Computed values

The (110) surface of CaCu2ZrO4 in Pbcm was studied in DFT (r2SCAN), where its surface energy equals 0.8 J/m².

the MoBe<sub>2</sub> (20-23) surface in P6<sub>3</sub>/mmc was studied in DFT (r2SCAN), where its surface energy equals 3.3 J/m².

Within DFT (r2SCAN), the SrTi<sub>3</sub>O<sub>7</sub> (10-1) surface in Cm (remark: may be polar) is found to have a surface energy of 1.1 J/m².

Within r²SCAN+rVV10, the (11-20) surface of SiB5CP5 in P3m1 is found to have a surface energy of 2.3 J/m².

Within r²SCAN+U+rVV10, the ordered Na<sub>0.4</sub>Li<sub>0.6</sub>FeO<sub>2</sub> (100) surface in Pna2<sub>1</sub> is found to have a surface energy of 1.4 J/m².

the Sr<sub>5</sub>Ge<sub>3</sub> (101) surface in P4/ncc was studied in DFT (r2SCAN), where its surface energy equals 0.7 J/m².

the MgZn<sub>2</sub>F<sub>6</sub> (100) surface in P4<sub>2</sub>/mnm was studied in DFT (r2SCAN), where its surface energy equals 0.7 J/m².

Within DFT (r2SCAN), the Ir<sub>2</sub>TaO<sub>6</sub> (110) surface in P4<sub>2</sub>/mnm is found to have a surface energy of 1.5 J/m².

the ArHgXe<sub>34</sub> (11-23) surface in P-6m2 was studied in r²SCAN+rVV10, where its surface energy equals 0.1 J/m².

Within DFT (r2SCAN), the ScRu<sub>2</sub>Ga (110) surface in Fm-3m is found to have a surface energy of 1.8 J/m².

Within r²SCAN+rVV10, the Hg<sub>5</sub>Cd<sub>12</sub>GeSe<sub>6</sub>S<sub>12</sub> (010) surface in Cm is found to have a surface energy of 0.4 J/m².

the Zn<sub>16</sub>Al<sub>15</sub>Ge<sub>2</sub>As<sub>15</sub>S<sub>16</sub> (01-12) surface in R3m was studied in DFT (r2SCAN) (remark: may be polar), where its surface energy equals 0.7 J/m².

the Ag<sub>10</sub>Si<sub>4</sub>O<sub>13</sub> (11-1) surface in P-1 was studied in DFT (r2SCAN), where its surface energy equals 0.6 J/m².

Within DFT (r2SCAN), the ZnSi(BO<sub>3</sub>)<sub>2</sub> (10-14) surface in R-3 is found to have a surface energy of 0.9 J/m².

Within DFT (r2SCAN), the (100) surface of KNbTeO6 in P41 (remark: perhaps lowered by a distortion) is found to have a surface energy of 1.0 J/m².

the Pa<sub>2</sub>U<sub>2</sub>Hf<sub>5</sub>P<sub>10</sub> (1-10) surface in P-1 was studied in DFT (r2SCAN), where its surface energy equals 1.3 J/m².